Simulation summary

At the r²SCAN level, the copper silver hafnium phosphide CuAgHfP₂ (Cm) shows a cell volume per atom of 17 Å^3/atom.

At the GGA-PBEsol level, Cd₂Sn₂SeS₂Te (P4mm) shows a cell volume per atom of 24 Å^3/atom.

At the GGA-PBEsol level, CsRb₃Sn₄Bi₄ intermetallic (Cm) shows a cell volume per atom of 40 Å^3/atom.

At the rev-vdW-DF2 level, W₂Re₂MoS₆Se₄ (Cm) shows a cell volume per atom of 19 Å^3/atom.

According to rVV10, Sn₄Se₃STe₄ (Cm) has a cell volume per atom of 31 Å^3/atom.

According to GGA-PBEsol, VCo5 (Cmmm) (remark: doubtful) has a cell volume per atom of 11 Å^3/atom.

According to r²SCAN, Ni2Pt2Al5Si3 (Fmm2) has a cell volume per atom of 15 Å^3/atom.

According to r²SCAN, the aluminum tin oxide AlSnO₃ (P-31m) has a cell volume per atom of 14 Å^3/atom.

At the MACE-MPA-0 (machine-learned potential) level, the palladium telluride Pd₅Te (Cmmm) shows a cell volume per atom of 16 Å^3/atom.

According to SevenNet-l3i5 (machine-learned potential), Sc6Pd2Ga3Sn (I4mm) has a cell volume per atom of 20 Å^3/atom.

According to SevenNet-l3i5 (machine-learned potential), Co₃Pt₂Ni₄ intermetallic (C2/m) has a cell volume per atom of 12 Å^3/atom.

According to PET-OMAD-S+D3(BJ) (machine-learned potential), AgLiCdSiSeS₃ (P1) has a cell volume per atom of 21 Å^3/atom.

According to SG4, WMo2Ru5 (Fmm2) has a cell volume per atom of 14 Å^3/atom.

According to r²SCAN, BaAgSF (P4/nmm) has a cell volume per atom of 21 Å^3/atom.

At the PET-OMAD-S (machine-learned potential) level, Al6P5As (C2) shows a cell volume per atom of 21 Å^3/atom.

According to r²SCAN, MgAu2Zn (Immm) has a cell volume per atom of 16 Å^3/atom.

According to PET-OMAD-S (machine-learned potential), TaGeSb (P4/nmm) has a cell volume per atom of 19 Å^3/atom.

At the HSE level, HgCd₂SSe₂ (P1) shows a cell volume per atom of 28 Å^3/atom.

At the GGA-PBEsol level, Cs₂IrClBr₅ (I4mm) shows a cell volume per atom of 32 Å^3/atom.

At the GGA-PBEsol level, Zr₄Zn₂ON (Amm2) shows a cell volume per atom of 15 Å^3/atom.

According to r²SCAN, BaCaPb intermetallic (P4/nmm) has a cell volume per atom of 40 Å^3/atom.

At the MACE-MPA-0 (machine-learned potential) level, Nb₄VMn₅ intermetallic (P4/mmm) shows a cell volume per atom of 14 Å^3/atom.

According to r²SCAN, the copper niobium oxide Cu₃Nb₂O₈ (P-1) (remark: not the ground state) has a cell volume per atom of 12 Å^3/atom.

At the PET-OMAD-S (machine-learned potential) level, ordered Ta₁.₅Nb₀.₅Ga (Amm2) shows a cell volume per atom of 17 Å^3/atom.